formula & system & method & remark & apparent activation barrier, referenced to the gas-phase reactant [eV] \\
\hline
the reaction HCOOH* → HCO* + OH* on Mo(110) precovered with 10.7 O per nm² & 1.12 nm² cell & rev-vdW-DF2 & this method missed its lab check on clean surfaces' barriers; the layer has a lower arrangement that the search missed; the barrier may be far too high, as the path may not begin at the reactant's lowest pose; counts from the reactant's rearranged layer; the top may be too high, as its layer is in a higher form than the reactant's; any barrier to entering the layer is left out & -0.30 \\
the reaction O3* → O2* + O* on Rh(111) precovered with 9.9 O per nm² & 1.01 nm² cell & r²SCAN+rVV10//rev-vdW-DF2 & the same calculation in rev-vdW-DF2 missed its lab check on clean surfaces' barriers; the saddle has no imaginary mode on a rigid slab; the layer rearranges into a higher form than its reference, and a lower one may exist; the search may have missed a lower arrangement of the layer; the slab's lower magnetic state isn't used & -1.10 \\
decomposition of CH$_3$OH* to CH$_2$OH* + H* on the (10$\bar{1}$5) surface of ruthenium precovered with ethylbenzene at 1.8 molecules per square nanometer & 1.69 nm² cell, PhEt: ethylbenzene & RPBE//rev-vdW-DF2 & any barrier to entering the layer is left out & 0.83 \\
dissociation of adsorbed CH$_3$CH$_2$CH$_3$ into CH$_3$CH$_2$CH$_2$* and H* on Si-terminated NbSi$_2$(10$\bar{1}$2) & - & RPBE//rev-vdW-DF2 & - & 1.66 \\
reaction Ir(EtCp)(chd)* → Ir(cyclo[CH2CHCHCHCHCH])(EtCp)* + H* on Ir(111) precovered with 7.4 O per nm² & 1.61 nm² cell, chd: 1,3-cyclohexadiene & optB88-vdW//rev-vdW-DF2 & the same calculation in rev-vdW-DF2 missed its lab check on clean surfaces' barriers; any barrier to entering the layer is left out & -0.88 \\
the reaction SiFI3* → SiFI2* + I* on Si-terminated tetragonal MoSi2(112) & - & r²SCAN+rVV10//rev-vdW-DF2 & the same calculation in rev-vdW-DF2 missed its lab check & -1.74 \\
the reaction CH3C(CH3)O* → CH3CCH3* + O* on Si-terminated C49-TiSi2(021) (axes a < c < b) & - & optB88-vdW//rev-vdW-DF2 & the same calculation in rev-vdW-DF2 missed its lab check & -1.06 \\